Simulation summary

[r²SCAN-L] Ge4Mo2Si2Ti (space group No. 5) (remark: doubtful: it includes the strain energy of another functional's geometry): E_f = -0.17 eV/atom
[rMS-RPBEl] CaGaGeRh3 (space group No. 187): DOS within ~0.4 eV of E_F = 0.472 states/eV per atom
[r²SCAN+D3(BJ)] Pt3TaTeSe7 (space group Pm): mean interlayer spacing ⟨d⟩ = 5.864 Å
[r²SCAN+rVV10] CsF4Mn (space group No. 85), Zn_Mn, 1 in 4: total spin moment per cell = 11 μB, maximum site-projected spin moment = 3.293 μB
[DFT (r2SCAN)] Cd4S5Te2Zn3 (space group No. 160), V_S^{0} (site 1 of 5), 42-atom cell, from the pure elements: formation energy = 2.86 eV
[DFT-PBEsol] Au3La6Pd9Sb10Si2 (space group No. 1), middle pair (remark: doubtful: the reference from which the result counts may be unsound): pair interaction energy (negative = attractive) = -0.191 eV
[MEAM (force field)] Mn5Co2 (space group C2/c) (remark: without LO-TO splitting): ω_max(Γ) = 246 cm^-1
[DFT (r2SCAN)] BiCaPd(110) surface (space group No. 216), 11.8 Å film: vacuum work function = 3.63 eV
[hybrid DFT (HSE06)] Cd2SSe(100) surface (space group No. 59), 7.8 Å film: theoretical bandgap = 1.00 eV
[DFT-PBEsol] Ba2In(100) surface (space group No. 62), 7.8 Å film: specific surface energy = 0.50 J/m²
[hybrid DFT (HSE06)] As2Ba2Mn3O2(100) surface (space group No. 139), 3.9 Å film (remark: not the ground state; doubtful: it includes the strain energy of another functional's geometry): specific surface energy = 0.54 J/m²
[hybrid DFT (HSE06)] stannite CdCu2SnTe4, Ca_Cu, 1 in 8 (remark: doubtful): theoretical max. energy gap near E_F = 0.613 eV
[DFT-PBEsol] BaGe2Mg2Zn2 (space group No. 166), Ga_Ge, 1 in 8 (remark: doubtful): DOS within ~0.4 eV of E_F = 0.296 states/eV per atom
[GW (G₀W₀@r²SCAN)] Cl2H8N4Zn (space group No. 12), Se_Cl, 1 in 6: theoretical max. energy gap near E_F = 3.392 eV, theoretical electronic gap between occupied and empty levels = 2.379 eV
[HSE06+D3(BJ)] Br2V (space group No. 164), v_Br^{0}, 27-atom cell, V-rich (remark: not the ground state; doubtful: it includes the strain energy of another functional's geometry): formation energy = 1.96 eV
[optB86b-vdW] MnNiSn (space group F-43m), (110) surface, 10.2 Å film (remark: doubtful: it includes the strain energy of another functional's geometry): specific surface energy = 1.53 J/m²
[N12] Pd3AgZn (space group C2/m): theoretical bandgap = 0.00 eV
[WC] Al2CoTi2 (space group No. 107), Ti_Co^{0}, 25-atom cell: DOS within ~0.4 eV of E_F = 0.889 states/eV per atom
[DFT-PBEsol] MgVO3 (space group Cmcm), Cd substituting for V, 1 in 8: ΔE_sub = 3.94 eV
[DFT-PBEsol] Mg2O4Si (space group No. 227), Mn_Mg, 1 in 16: ΔE_sub = 3.41 eV
[HSE12] MgZrAg (space group P4/nmm), (100) surface, 11.5 Å film (remark: doubtful: it includes the strain energy of another functional's geometry): specific surface energy = 1.45 J/m²
[PET-MAD-S 1.6 (machine-learned potential)] PtSeTe (space group P3m1), (11-20) surface, 3.9 Å film: specific surface energy = 0.57 J/m²
[DFT-PBEsol] Ga2NiRh3(11-20) surface (space group No. 164), 6.3 Å film: specific surface energy = 2.00 J/m²
[DFT-PBEsol] Y5Zn(110) surface (space group No. 123), 7.5 Å film: vacuum work function = 3.07 eV